With r²SCAN, we obtain for Si interstitial at the Si-core 90° basal Shockley partial dislocation in hexagonal silicon carbide (SiC) in P63mc, No. 186 (4H polytype, Burgers vector 1/3⟨1-100⟩, line along ⟨11-20⟩, glide plane (0001), core structure: glide set, with the single-period reconstruction, one defect per 12.3 Å of line) (remark: not checked against measurements) a core-site defect level (+2/0) above bulk Ev of 1.04 eV, a core-site defect level (0/-1) above bulk Ev of 1.42 eV, a bulk defect level (+3/+2) above Ev of 0.53 eV and a bulk defect level (+2/0) above Ev of 1.80 eV.

Calculations on interstitial O at the As core of the 90° Shockley partial in GaAs in F-43m (Burgers vector 1/6⟨112⟩, line along ⟨110⟩, glide plane (111), core structure: glide set, with the double-period reconstruction, one defect per 16.0 Å of line) with r²SCAN (remark: not checked against measurements) yield a core-site defect level (0/-2) above bulk Ev of 0.49 eV and a core-site defect level (-2/-3) above bulk Ev of 0.73 eV.

Calculations on Au on Ge's site at the 30° Shockley partial in Ge in Fd-3m (Burgers vector 1/6⟨112⟩, line along ⟨110⟩, glide plane (111), core structure: glide set, with its core atoms paired along the line, one defect per 16.1 Å of line) with r²SCAN (remark: not checked against measurements) yield a bulk defect level (+1/0) above Ev of 0.05 eV and a bulk defect level (0/-1) above Ev of 0.14 eV.

With HSE06 on r²SCAN geometries, we obtain for Mg substituting for In at the In core of a 30° Shockley partial in cubic indium phosphide (InP) in F-43m, No. 216 (Burgers vector 1/6⟨112⟩, line along ⟨110⟩, glide plane (111), core structure: glide set, with its core atoms paired along the line, one defect per 16.7 Å of line) (remark: not checked against measurements; includes the potential of a charged line, which depends on the cell) a core-site defect level (+1/-1) above bulk Ev of 1.15 eV.